Calculated properties

compound, space group, system, method, min. Ni-Ni distance at max. stress (neighbors defined at zero strain) [angstrom], longest Ni–Ni bond length at peak stress (bonds as defined in the unstrained crystal) [angstrom], min. Si-Si distance at max. stress (neighbors defined at zero strain) [angstrom], longest Si–Si bond length at peak stress (bonds as defined in the unstrained crystal) [angstrom], min. Ni-Si distance at max. stress (neighbors defined at zero strain) [angstrom], largest separation of initially neighbouring nickel and silicon atoms at the highest stress reached [angstrom]
orthorhombic nickel monosilicide, Pnma, "MnP-type structure, axes b < a < c, in shear on (010) along [001], other stresses relaxed", r²SCAN, 2.59, 2.99, 2.57, 2.83, 2.27, 2.43